DFT results

r2SCAN+rVV10//rev-vdW-DF2 predicts that the reaction Zn(C2H5)* + RuF5* → Zn(C2H5)F* + RuF4* on Ru(0001) (remark: the same calculation in rev-vdW-DF2 missed its lab check; further bonds break past the saddle) has an activation barrier with respect to the separately adsorbed reactants of 0.06 eV. one-shot HSE06 on r2SCAN+rVV10 orbitals and geometries gives a freestanding (110)-oriented film of rocksalt MgO (Fm-3m, 10 cation layers thick) (2 by 2 cell, each surface having taken up 3 H2O for every 50 Å²) (remark: the same calculation in r2SCAN+rVV10 missed its lab check) a surface energy γ (mean of both faces, relative to the crystal and free H2O at 0 K) of 0.28 J/m² and a [E(slab + n H2O) − E(bare slab) − n E(H2O)]/n of -2.201 eV. LAK on r2SCAN geometries gives a Ga atom (neighbours O at 1.81, 1.84, 1.85 and 1.88 Å; nearest metal Ga at 3.04 Å; 4.34 Å from the defect) at an O vacancy (charge +1; the missing O was bonded to 2 Ga and 1 Zn; nearest metals Ga at 1.7 Å, Ga at 1.8 Å, Zn at 3.3 Å, Ga at 3.9 Å and In at 3.9 Å) in amorphous InGaZnO4 of low density (5.24 g/cm³) (remark: not checked against measurements; a learned potential made the glass; the isotropic part lacks core polarization; this form is never the stable one in HSE06) a ⁶⁹Ga isotropic hyperfine coupling constant of 86.0 MHz, a smallest-magnitude principal value of the ⁶⁹Ga hyperfine tensor of 83.0 MHz, a ⁶⁹Ga hyperfine coupling Ayy (intermediate-magnitude principal value) of 83.0 MHz and a largest-magnitude principal value of the ⁶⁹Ga hyperfine tensor of 93.0 MHz. r2SCAN on r2SCAN+rVV10 geometries predicts that a surface O atom (bonded to H and 2 Hf, and to Hf of the adsorbate; donating an H bond to O; 2.6 Å below the adsorbate-free surface's top heavy atom) beside intact adsorbed Hf(OMe)4 on amorphous HfO2 with 6.7 OH per nm² (coverage 0.84 per nm²) (remark: one small patch, and a learned potential made the glass) has a Bader charge on O in the ground state of -1.35 e and an O Bader charge (core-hole state, incl. hole charge) of -0.82 e. r2SCAN with semicore states predicts that a Zn atom (bonded to 4 O at 1.92 to 2.32 Å) in amorphous gallium-zinc oxide (1:1 Ga:Zn) (quenched structure 2, no defects) (remark: such values missed their lab check; a learned potential made the glass) has a ⁶⁷Zn quadrupole coupling constant (C_Q) of 39.1 MHz. rev-vdW-DF2 predicts that CH3NCHC(CH2)O adsorbed on δ-Ni2Si(100) (b < a < c setting) with Ni termination has a net QTAIM charge on the adsorbate of -1.43 e, a work-function difference between the surface with and without the adsorbate, one adsorbate per 1.05 nm² of -0.72 eV and a highest-frequency harmonic mode of the adsorbate of 3131 1/cm. r2SCAN ΔSCF on r2SCAN+rVV10 geometries gives a C atom (in C9H24N3Zr; bonded to 3 H and N; C-N 1.45 Å) of reacted Zr(NEtMe)4 (split into C9H24N3Zr (on O and Si) and C3H8N (on Si)) on dehydrated a-SiO2 surface carrying free OH groups (1.4 per nm²) alongside strained, exposed Si atoms (surface coverage 0.69 nm⁻²) (remark: its lab check passed, but had no case like this; one small patch, and a learned potential made the glass; the surface is metastable, as it has a lower form; other products may be lower) a C 1s core-electron binding energy (CEBE) from the adsorbate-free substrate's vacuum level on a scale anchored to one measured line of 290.07 eV. r2SCAN+rVV10 gives the etch step (*Si)(*SiF)2SiF + HF(g) → (*Si)(*SiF)SiF2 + *SiHF (HF breaking the Si-Si chain bond) on Si(110), with one F on each top Si atom (1.25 nm² cell) a zero-point energy correction to the barrier relative to the adsorbed reactant of -0.11 eV, a zero-point energy correction to the TS energy with respect to the isolated reactants of -0.06 eV, a ΔZPE_ads (before reaction) of 0.05 eV and a vibrational zero-point correction to the product energy with respect to the infinitely separated reactants of 0.05 eV. rev-vdW-DF2 predicts that Mo(cyclo[CCHCHCHCHCH])(CO)3 adsorbed on Mo(110) precovered with 11.4 O per nm² (simulation cell of 1.75 nm² in the surface plane) (remark: this method missed its lab check on clean surfaces; the layer has a lower arrangement that the search missed) has a formation energy ΔEf with respect to solid molybdenum and gaseous CH4, H2O and H2 of 11.52 eV and a ΔE_ads relative to the clean surface (positive = weaker adsorption) of 4.06 eV. transition-state theory with Eckart tunneling on ωB97M-V//ωB97X-D3(BJ) predicts that the oxidative addition RhCl(CO)2(g) + H2O(g) → RhH(OH)Cl(CO)2(g) (remark: this method missed its lab check on rates; may be far slower at low pressure) has a log10 rate constant (cm3 molecule-1 s-1, 100 °C, high-P limit) of -24.2, a log10 rate constant (cm3 molecule-1 s-1, 200 °C, high-P limit) of -22.0, a log10 rate constant (cm3 molecule-1 s-1, 300 °C, high-P limit) of -20.5 and a log10 rate constant (cm3 molecule-1 s-1, 400 °C, high-P limit) of -19.4. transition-state theory on r2SCAN+rVV10 gives the reaction Ru(dmbd)(CO)3 → Ru(dmbd)(CO)2* + CO* (Ru(dmbd)(CO)3 = tricarbonyl(2,3-dimethylbutadiene)ruthenium) on clean C54-TiSi2(001) (1.57 nm² periodic slab, gas held at 10 Pa) (remark: this method missed its lab check on sticking probabilities; other bonds change too; the slab has a lower form) an Arrhenius Ea of the reaction from the adsorbed state at 250 °C of 0.53 eV, a log10 of the pre-exponential factor for the reaction from the adsorbed state in s⁻¹ at 250 °C of 12.4, a log10 of the surface reaction rate constant relative to the adsorbed state, k in s⁻¹, T = 250 °C of 7.3, a log10(k_rev/s⁻¹) at 250 °C of 7.5 and a log10 of the forward rate per site in s⁻¹ at 250 °C, ignoring the reverse reaction of 4.1. HSE06 (relaxed in HSE06) gives oxygen interstitial (O_i) in a-In-Ga-Zn-O with In:Ga:Zn = 3:1:1 (at a site where it rests at charge 0 as a peroxide ion, with O bonded to In at 2.16 Å, In at 2.19 Å, and O bonded to In at 2.16 Å, In at 2.19 Å, Zn at 2.48 Å, Fermi level at the conduction band minimum, against ½O2) (remark: a learned potential made the glass; not checked against measurements, and a related check on crystals missed; one site in one model) a defect formation energy E^f[X^q] for q = 0 of 0.95 eV, a defect formation energy E^f[X^q] for q = -1 of 0.36 eV and a defect formation energy E^f[X^q] for q = -2 of -0.41 eV. HSE06-D3(BJ)//r2SCAN+rVV10 predicts that the reaction O-H* + SiH4 → O-SiH3* + H2 on amorphous Si2N2O surface terminated with 1.7 NH2, 3.4 OH and 3.4 NH groups per nm² (lateral cell area: 1.18 nm²) (remark: not checked against measurements; its edge-sharing tetrahedra may be unusually reactive; one patch of a glass that a learned potential made; the slab has a lower form) has a reaction energy between isolated reactants and isolated products of -1.00 eV.